First-principles data

VMnP (space group P4/nmm) / WC / magnetic moment 0.33 μ_B/atom
CoNi (space group R-3m), (11-20) surface, 3.7 Å film / DFT-PBEsol / magnetic moment 1.29 μ_B/atom
hcp Co (space group P63/mmc), (10-10) surface, 13.0 Å film / DFT-PBE / magnetic moment 1.66 μ_B/atom
CrFeCoZn(110) (space group F-43m), t_film = 4.1 Å / DFT-PBEsol / magnetic moment 1.62 μ_B/atom